Computed values

Crystal & Symmetry & Case & Theory & Ionization energy [eV] \\
\hline
orthorhombic CdNiF$_{4}$ & Cmmm & (010) surface, 10.4 Å thick & DFT (r2SCAN) & 6.88 \\
Ag2CuSnSe4 & I-4 & (100) surface, 11.7 Å film & DFT (r2SCAN) & 5.24 \\
Si & C2/m & (110) surface, 10.8 Å film, hydrogen-capped & hybrid DFT (HSE06) & 5.73 \\
orthorhombic In$_{3}$PAs$_{2}$ & Imm2 & (100) surface, 8.5 Å thick & DFT (r2SCAN) & 5.25 \\